Within optB86b-vdW on r2SCAN geometries, Os dissolved in tantalum(IV) carbide [Fm-3m] (rich limits from the elemental reference phases or the onset of spontaneous vacancy formation, neglecting secondary compound phases) (remark: the same calculation in r2SCAN missed its lab check) is found to have an equilibrium activation energy of diffusion by Ta vacancies, from its most stable site (Ta-rich) of 7.57 eV, an equilibrium activation energy of diffusion by C vacancies, from its most stable site (Ta-rich) of 5.53 eV, an equilibrium activation energy of diffusion by Ta vacancies, from its most stable site (C-rich) of 6.98 eV and an equilibrium activation energy of diffusion by C vacancies, from its most stable site (C-rich) of 7.33 eV.

Within RPBE on r2SCAN geometries, Hf dissolved in tantalum(III) nitride [P-6m2] (rich limits from the elemental reference phases or the onset of spontaneous vacancy formation, neglecting secondary compound phases) (remark: the same calculation in r2SCAN missed its lab check) is found to have an equilibrium activation energy of diffusion by Ta vacancies, from its most stable site (Ta-rich) of 6.41 eV and an equilibrium activation energy of diffusion by Ta vacancies, from its most stable site (N-rich) of 4.52 eV.

Dissolved Bi in Ta2C [P-3m1] (rich limits set by the pure elements or spontaneous vacancies, ignoring other compounds) was studied in optB86b-vdW on r2SCAN geometries (remark: the same calculation in r2SCAN missed its lab check), where its equilibrium activation energy of diffusion by Ta vacancies, from its most stable site (Ta-rich) equals 8.21 eV and its equilibrium activation energy of diffusion by Ta vacancies, from its most stable site (C-rich) equals 7.21 eV.